gaseous HfCl3(NCO)⁺, doublet, cation of: trichloro(isocyanato)hafnium / ωB97X-D3(BJ) / maximum Cl–Hf–N valence angle: 108 deg
gaseous HfCl4(py), name: tetrachloro(pyridine)hafnium / ωB97X-D3(BJ) / maximum Cl–Hf–N valence angle: 178 deg